Computed values

Q: What does r²SCAN give for the asymmetric 46.4° grain boundary (12 -11 5)/(16 -3 -5) (Σ29) in bcc W?
A: The excess volume per area is 0.30 Å and the shortest W-W distance is 2.50 Å.

Q: What does r²SCAN give for the asymmetric 43.2° grain boundary (5 -8 4)/(-10 -2 1) (Σ35) in L12 Ni3Si (remark: may depend on the cell's size; without spin, though a magnetic state lies lower)?
A: The excess volume per area is 0.27 Å, the shortest Si-Si distance is 2.63 Å, the shortest Si-Ni distance is 2.10 Å and the shortest Ni-Ni distance is 2.28 Å.

Task: estimate the r²SCAN result for the asymmetric 50.1° grain boundary (2 -3 0)/(-2 8 -7) (Σ39) in fcc Rh.
Answer: excess volume per area 0.33 Å and shortest Rh-Rh distance 2.45 Å

Task: estimate the r²SCAN result for the a fault with a vector of about [0.25 -0.5 0.25], which began as the Al-rich antiphase boundary on (1 0 1) with displacement vector 1/2[1 -1 0] in L12 Al3Lu (remark: it slid to another displacement vector as it relaxed).
Answer: excess volume per area (against the perfect crystal with as many atoms) 0.02 Å, shortest Al-Al distance 2.62 Å, shortest Al-Lu distance 2.94 Å and shortest Lu-Lu distance 4.16 Å

Task: estimate the r²SCAN result for the asymmetric 44.4° grain boundary (1 -11 5)/(-1 -1 1) (Σ21) in fluorite CoSi2.
Answer: excess volume per area 0.25 Å, shortest Si-Si distance 2.33 Å, shortest Si-Co distance 2.17 Å and shortest Co-Co distance 2.60 Å

Task: estimate the r²SCAN result for the asymmetric 48.9° grain boundary (1 -4 0)/(-10 -2 7) (Σ51) in CsCl-type RuAl (remark: without spin, though a magnetic state lies lower).
Answer: excess volume per area 0.34 Å, shortest Al-Al distance 2.57 Å, shortest Al-Ru distance 2.29 Å and shortest Ru-Ru distance 2.46 Å

Q: What does r²SCAN give for the asymmetric 81° grain boundary (5 -2 2)/(-9 5 -6) in L10 TiAl (remark: without spin, though a magnetic state lies lower)?
A: The excess volume per area is 0.25 Å, the shortest Al-Al distance is 2.51 Å, the shortest Al-Ti distance is 2.52 Å and the shortest Ti-Ti distance is 2.49 Å.

Task: estimate the r²SCAN result for the asymmetric 60° (-3 3 -4)/(0 3 -1) GB in θ-phase CuAl2.
Answer: excess volume per area 0.04 Å, shortest Al-Al distance 2.58 Å, shortest Al-Cu distance 2.42 Å and shortest Cu-Cu distance 2.39 Å

Task: estimate the r²SCAN result for the asymmetric 61.9° grain boundary (1 -5 5)/(-7 -1 1) (Σ17) in CsCl-type NiAl.
Answer: excess volume per area 0.40 Å, shortest Al-Al distance 2.66 Å, shortest Al-Ni distance 2.29 Å and shortest Ni-Ni distance 2.32 Å

Q: What does r²SCAN give for the asymmetric 90° grain boundary (1 0 0)/(0 1 0) in δ-Ni2Si?
A: The excess volume per area is 0.21 Å, the shortest Si-Si distance is 2.57 Å, the shortest Si-Ni distance is 2.19 Å and the shortest Ni-Ni distance is 2.31 Å.

Q: What does r²SCAN give for the asymmetric 22.6° grain boundary (13 -11 3)/(7 13 -9) (Σ13) in fcc Ir?
A: The excess volume per area is 0.31 Å and the shortest Ir-Ir distance is 2.43 Å.

Q: What does r²SCAN give for the asymmetric 46.4° grain boundary (12 -11 5)/(16 -3 -5) (Σ29) in bcc Mo?
A: The excess volume per area is 0.23 Å and the shortest Mo-Mo distance is 2.42 Å.

Task: estimate the r²SCAN result for the extrinsic stacking fault on (1 1 1) with displacement vector 1/6[1 1 -2] on each of two planes in fcc Cu.
Answer: excess volume per area 0.01 Å and shortest Cu-Cu distance 2.53 Å

Task: estimate the r²SCAN result for the asymmetric 24.2° tilt grain boundary about [0001], (8 -9 1 0)/(2 -1 -1 0) in hcp Ru.
Answer: excess volume per area 0.34 Å and shortest Ru-Ru distance 2.21 Å

Task: estimate the r²SCAN result for the asymmetric 64° grain boundary (-2 1 -15)/(6 -3 5) in D022 Al3Ti.
Answer: excess volume per area 0.24 Å, shortest Al-Al distance 2.54 Å, shortest Al-Ti distance 2.58 Å and shortest Ti-Ti distance 2.79 Å

Q: What does r²SCAN give for the asymmetric 95° grain boundary (-1 -1 0)/(-1 0 1) in FeB-type TiSi (remark: may depend on the cell's size)?
A: The excess volume per area is 0.20 Å, the shortest Si-Si distance is 2.30 Å, the shortest Si-Ti distance is 2.43 Å and the shortest Ti-Ti distance is 2.76 Å.

Q: What does r²SCAN give for an asymmetric grain boundary in MnP-type NiSi with boundary planes (3 -2 5) and (-4 -1 5) and a misorientation angle of 66° (remark: a lower structure may exist; may depend on the cell's size)?
A: The excess volume per area is 0.16 Å, the shortest Si-Si distance is 2.38 Å, the shortest Si-Ni distance is 2.20 Å and the shortest Ni-Ni distance is 2.50 Å.

Q: What does r²SCAN give for the Al-rich (1 1 1) antiphase boundary with displacement vector 1/2[1 -1 1] in CsCl-type ScAl?
A: The excess volume per area (against the perfect crystal with as many atoms) is 0.37 Å, the shortest Al-Al distance is 2.79 Å, the shortest Al-Sc distance is 2.89 Å and the shortest Sc-Sc distance is 3.04 Å.

Task: estimate the r²SCAN result for the asymmetric 44.4° grain boundary (1 -11 5)/(-1 -1 1) (Σ21) in CsCl-type RhAl.
Answer: excess volume per area 0.42 Å, shortest Al-Al distance 2.51 Å, shortest Al-Rh distance 2.31 Å and shortest Rh-Rh distance 2.66 Å

Task: estimate the r²SCAN result for the asymmetric 73° grain boundary (4 -1 -3)/(-2 1 15) in D023 Al3Zr.
Answer: excess volume per area 0.38 Å, shortest Al-Al distance 2.45 Å, shortest Al-Zr distance 2.68 Å and shortest Zr-Zr distance 3.06 Å

Task: estimate the r²SCAN result for the asymmetric 33.6° grain boundary (-2 -13 5)/(-3 -3 2) (Σ33) in CsCl-type IrAl (remark: a lower structure may exist).
Answer: excess volume per area 0.49 Å, shortest Al-Al distance 2.56 Å, shortest Al-Ir distance 2.44 Å and shortest Ir-Ir distance 2.55 Å

Q: What does r²SCAN give for the asymmetric 48.9° grain boundary (1 -4 0)/(-10 -2 7) (Σ51) in L12 Zr3Al (remark: may depend on the cell's size)?
A: The excess volume per area is 0.26 Å, the shortest Al-Al distance is 2.55 Å, the shortest Al-Zr distance is 2.72 Å and the shortest Zr-Zr distance is 2.74 Å.

Q: What does r²SCAN give for the asymmetric 48.2° grain boundary (5 -7 1)/(-1 -1 1) (Σ15) in fcc Al?
A: The excess volume per area is 0.36 Å and the shortest Al-Al distance is 2.61 Å.

Q: What does r²SCAN give for the asymmetric 40.5° grain boundary (5 -14 3)/(-5 -13 6) (Σ23) in bcc Ta?
A: The excess volume per area is 0.24 Å and the shortest Ta-Ta distance is 2.60 Å.